{"formula": "BaPdSb", "sg": "P6̄m2", "xc": "r2SCAN-L", "DOS within ~0.2 eV of EF [states/eV per atom]": 0.694, "average electron speed at the Fermi level [10⁵ m/s]": 4.211}
{"formula": "Bi₂Si₂O₇", "sg": "C2/m", "case": "at 12 gigapascals", "xc": "PBEsol", "εs": 16}
{"formula": "CaS₂O₆", "sg": "R3", "xc": "PBEsol+D3(BJ)", "E_form [eV/atom]": -1.9}
{"formula": "antiperovskite Ni₃CuN", "xc": "r2SCAN", "E_form [eV/atom]": 0.0}
{"formula": "Ba₂PbV₆O₁₈", "sg": "C222", "xc": "MACE-MPA-0 (machine-learned potential)", "remark": "doubtful: the cell and its end members may not have kept one structure", "excess enthalpy over a mechanical mixture of C222 BaV₂O₆ and C222 PbV₂O₆ [meV per atom]": 0.535}
{"formula": "BaRh₂Sn", "sg": "R3̄m", "case": "uniaxially strained by +1.5% along [0001]", "xc": "TM", "DOS within ~0.2 eV of EF [states/eV per atom]": 0.732, "average electron speed at the Fermi level [10⁵ m/s]": 4.088}
{"formula": "HfZr₄S₃Se₇", "sg": "P3m1", "case": "uniaxially strained by +1% along [112̄0]", "xc": "CHGNet 0.3.0+D3(BJ) (machine-learned potential)", "volume [Å3/atom]": 24}
{"formula": "RuTiCN", "sg": "Amm2", "xc": "PET-OMat-S (machine-learned potential)", "volume [Å3/atom]": 10}
{"formula": "Ga₂O₃", "sg": "P6₃/mmc", "xc": "HSE06", "computed band gap [eV]": 3.9, "experiment": "Ga2O3 (β, C2/m): band gap 4.7 eV (approximate)"}
{"formula": "Y2ZrP3", "sg": "I4/mmm", "case": "+1% biaxial strain in the (001) plane", "xc": "r2SCAN+SOC", "volume [Å3/atom]": 22}
{"formula": "TiMnSb", "sg": "P4/nmm", "xc": "r2SCAN", "remark": "without LO-TO splitting", "maximum zone-center phonon frequency (no LO-TO splitting) [1/cm]": 317}
{"formula": "Ba₂Cu₂Cd₂S₅", "sg": "C2/m", "xc": "HSE06", "average nearest-neighbor distance around Cu (CN = 3) [Å]": 2.305}